Within HISS, substitutional hydrogen on an oxygen site, H_O, in amorphous indium silicon zinc oxide (In:Si:Zn = 3:1:2) (sample of 12 electron-trapping sites, Fermi energy at the conduction band edge) (remark: a learned potential made the glass; not checked against measurements) is found to have a fraction of sites where charge state +1 has the lowest formation energy of 92 % and a fraction of sites where charge state -1 has the lowest formation energy of 8 %.